DFT results

IGZO in P2/m, No. 10, N–Li defect pair (N<sub>O</sub>–Li<sub>Zn</sub>), Ga and Zn ordered in rows, charge +3, spin 1/2, on the O site with 2 Ga and 2 Zn at a mean 1.99 Å, about C1 symmetry, nucleus: In with 6 O at 2.08 to 2.24 Å, 3.05 Å from the atom with the most spin by DD-PBE0 on HSE06 geometries (remark: the isotropic part lacks core polarization) => isotropic ¹¹⁵In hyperfine coupling a 37.7 MHz, axial ¹¹⁵In hyperfine coupling b (A∥ = a + 2b) 3.90 MHz
α-cristobalite SiO<sub>2</sub>(101) with 4.9 Q³ silanols/nm², In atom (in C2H6InO3; bonded to 2 O and C, and to 2 O of the surface) of the adsorbed product of the step O-InMe2* + O3 → O-InMe(OOOMe)* (earlier: InMe3 binds at O-H and loses Me as CH4), θ = 0.61 nm⁻² by r2SCAN ΔSCF on r2SCAN+rVV10 geometries (remark: not checked against measurements; the product may have lower forms) => core-level In 3d5/2 binding-energy shift (relative to In bonded to 3 C in gaseous InMe3) 0.50 eV, initial-state part of the In 3d5/2 shift (relative to In bonded to 3 C in gaseous InMe3) 1.03 eV, final-state (screening) part of the In 3d5/2 shift (relative to In bonded to 3 C in gaseous InMe3) -0.53 eV